Formula; Case; Method; Remark; Result
P42/nmc HfO2 with 12.5 cation% Ce layered plane by plane into adjacent cation planes normal to the polar phase's b-axis; Hf28Ce4O64 periodic cell, no epitaxial constraint, relaxed lattice; r2SCAN+rVV10; not checked against measurements; "Hill bulk modulus 200 GPa; Hill shear modulus 61 GPa"
gas-phase DEA reaction FeOBr2 + e⁻ → FeOBr + Br⁻; -; B2GP-PLYP-D3(BJ)//ωB97X-D3(BJ); "not checked against measurements; the double hybrid and the other functionals disagree; spin-contaminated"; thermochemical threshold energy at 0 K -2.47 eV
B + Kr system (two neutral atoms in free space); lowest-energy electronic solution found, vs. two non-interacting atoms; scalar-relativistic MP2; not checked against measurements; "interaction energy (2.6 Å apart) 0.202 eV; interaction energy (2.8 Å apart) 0.091 eV; interaction energy (3 Å apart) 0.030 eV"
the gas-phase dissociative ionization e⁻ + WFCl → WF + Cl⁺ + 2 e⁻; -; PBE0-D3(BJ)//ωB97X-D3(BJ); "not checked against measurements; includes a large, rough spin-orbit shift; a ground state's spin is unsure"; thermochemical threshold energy at 0 K 17.55 eV